Simulation summary

monoclinic Zr2Ta2WC5 in C2/m, Hf-on-Zr substitution, 1 in 6 | TM (remark: doubtful: it includes the strain energy of another functional's geometry) | ΔE_sub -0.2 eV
NpSeO5, sheet | HSEsol | electron affinity (EA) 4.6 eV
stannite copper cadmium tin sulphide, Lu-on-Sn substitution, 1 in 4 | hybrid DFT (HSE06) | computed energy gap between occupied and unoccupied states 0.000 eV
hexagonal PtAg3 in P-6m2, Mg-on-Ag substitution (next to 12 Ag), 16.7% Mg | BLYP | electronic DOS in a window of about ±0.4 eV centered on the Fermi energy 0.387 states/eV per atom
orthorhombic Ba2MgBi2 in Ibam | vdW-DF2 | CBM effective mass 0.41 mₑ
tetragonal AuSn3Sb2 in I4/mmm, Mg-on-Sn substitution (next to 4 Au and 2 Sb), 1 in 15 | hybrid DFT (HSE06) | ΔE_sub -0.5 eV
TlCO2H in Pnna, (001) surface, 8.7 Å film | DFT (PBEsol) | computed Eg (direct) 2.904 eV
tetragonal BeCu2SnTe4 in I-4, Zn-on-Cu substitution (site 1 of 2), 1 in 8 | DFT (r2SCAN) | cell length a 6.052 Å | unit-cell parameter c 12.00 Å | mean dopant–neighbour distance over the 4 closest atoms 2.668 Å | per-atom volume change ΔV/V0 1.513 %
BZrN2Cl in I-4m2, (100) surface, 5.9 Å film | DFT-LDA | ionization potential (IP) 6.4 eV
(11-20)-oriented rhombohedral NiCu3 surface in R-3m, 5.0 Å film | DFT (PBEsol) | total magnetic moment per atom 0.1 μ_B/atom
WZnAl2 in I-4m2, Ta substituting for W, 1 in 9 | DFT (r2SCAN) | ΔE_sub -0.3 eV
tetragonal Nb14WFe in P4/mmm, neutral Fe-on-Nb antisite defect (site 2 of 5), 32-atom cell, from the pure elements | r2SCAN-L (remark: doubtful: it includes the strain energy of another functional's geometry) | defect formation enthalpy ΔHf 0.0 eV